With r²SCAN on HSE06 geometries, we obtain for Mg on In's site in bixbyite In2O3 (Ia-3) (charge +1, spin 1, on the In site with 6 O at a mean 2.19 Å, about C1 symmetry, nucleus: In with 6 O at 2.13 to 2.20 Å, 2.2 Å from the atom with the most spin) (remark: a lower, rearranged state exists; the isotropic part lacks core polarization) an isotropic part of the ¹¹⁵In hyperfine interaction of -60.2 MHz and an anisotropic ¹¹⁵In hyperfine interaction constant b (A∥ = a + 2b) of -1.54 MHz.